Co₂Mg₃Sc₂ [Cmmm]
functional: r2SCAN meta-GGA
mean Bader basin volume (Sc): 12.4 Å³
mean Bader basin volume (Mg): 20.9 Å³
mean Bader basin volume (Co): 24.1 Å³

Dy3Tl5 [Cmcm]
functional: r2SCAN meta-GGA
mean Bader basin volume (Dy): 19.4 Å³
mean Bader basin volume (Tl): 30.6 Å³

SnMg₂Sr [P4/nmm]
functional: r2SCAN meta-GGA
mean Bader basin volume (Sr): 22.5 Å³
mean Bader basin volume (Mg): 20.2 Å³
mean Bader basin volume (Sn): 56.3 Å³

W₅V₈ [R3̄m]
functional: r2SCAN meta-GGA
mean Bader basin volume (V): 11.4 Å³
mean Bader basin volume (W): 19.2 Å³

HgNaKTe₂ [I4̄m2]
functional: r2SCAN+rVV10
mean Bader basin volume (K): 24.6 Å³
mean Bader basin volume (Na): 9.1 Å³
mean Bader basin volume (Hg): 31.0 Å³
mean Bader basin volume (Te): 49.1 Å³

C₁₈H₂₆F₁₂HgN₂P₂S₂ [P1̄]
functional: r2SCAN+rVV10
mean Bader basin volume (N): 7.4 Å³
mean Bader basin volume (H): 5.8 Å³
mean Bader basin volume (Hg): 28.2 Å³
mean Bader basin volume (C): 9.9 Å³
mean Bader basin volume (P): 2.1 Å³
mean Bader basin volume (S): 28.5 Å³

CuRh₂Ti₃ [P4/mmm]
functional: r2SCAN meta-GGA
mean Bader basin volume (Ti): 10.1 Å³
mean Bader basin volume (Rh): 20.2 Å³
mean Bader basin volume (Cu): 17.0 Å³

Ca2AgSi3 [Fddd]
functional: r2SCAN meta-GGA
mean Bader basin volume (Ca): 14.3 Å³
mean Bader basin volume (Ag): 25.9 Å³
mean Bader basin volume (Si): 24.8 Å³